Compound & Symmetry & Case & measured & Functional & Remark & Formation energy [eV per atom] \\
\hline
Y2CH2 & I-4m2 & - & - & vdW-DF-cx & - & -0.2 \\
Cu$_{4}$ScGa$_{3}$O$_{8}$ & P$\bar{3}$m1, no. 164 & - & - & PBE & - & -1.6 \\
ZrTiSi$_{2}$O$_{8}$ & P321, no. 150 & P321-ordered, unlike-pair fraction 0% & - & PBE & - & -2.9 \\
zinc-blende gallium arsenide & F$\bar{4}$3m, no. 216 & - & formation enthalpy -71 kJ/mol (298 K) & r²SCAN & doubtful: it includes the strain energy of another functional's geometry & -0.5 \\